First-principles data

Compound, Symmetry, Functional, Magnetic moment [μB per atom]
tetragonal Sr₂CuSIF₂, No. 129, r²SCAN, 0.0
tetragonal Sr₂CaGa₂S₅F₂, No. 119, r²SCAN+rVV10, 0.0